silver titanium fluoride (Ag$_3$TiF$_7$) (R3m, No. 160), [11$\bar{2}$0] axis strained by +2%, remaining dimensions unchanged by PBEsol => ε(0) 11.8
Ni-Au-Al compound NiAuAl$_2$ (P3m1, No. 156) by optB88-vdW => formation energy -0.16 eV atom⁻¹
hexagonal digallium trisulfide, -2% isotropic strain within the (0001) plane by MACE-MPA-0 (machine-learned potential) => strain energy 4.116 meV/atom, ⟨σ$_∥$⟩ (tension positive) -1.528 GPa
ordered Zr$_{0.75}$Ti$_{0.25}$Se$_2$ (R$\bar{3}$m, No. 166) by r2SCAN+D3(BJ) => calculated band gap 0.23 eV
Ca-Mg-Bi compound CaMg$_2$Bi$_2$ (P$\bar{3}$m1, No. 164), -1.5% isotropic strain within the (0001) plane by HSE06 => calculated minimum vertical band gap 1.240 eV
RbScS$_2$O$_8$ (P$\bar{3}$m1, No. 164) by r²SCAN => formation energy -2.22 eV atom⁻¹
MgZn2S2Se (P3m1) by HSE06 (remark: doubtful: it includes the strain energy of another functional's geometry) => formation energy -1.11 eV atom⁻¹
ordered MgAl$_{0.5}$Ga$_{1.5}$O$_4$ (Cm, No. 8) by r²SCAN => CBM effective mass 0.32 m₀